Computed values

Calculations on the etch step *HfF5 + HF(g) → *HfF5-F + H (on 1 O) (HF splitting its H-F bond) on amorphous HfO2 (6.7 F nm⁻²) (at a site where one Hf atom starts bonded to F at 1.89, F at 2.06, F at 2.09, F at 2.15, F at 2.16, O at 1.96 Å, 1.19 nm² cell) with HSE06-D3(BJ)//r2SCAN+rVV10 (remark: not checked against measurements; an adsorbed atom ends beneath the surface; one patch of a glass that a learned potential made; one site of one small amorphous model; the surface is metastable, as it has a lower form) yield an energy of the lowest-lying product found for the same dissociation relative to the separated reactants (connectivity may differ from that written) of -0.72 eV.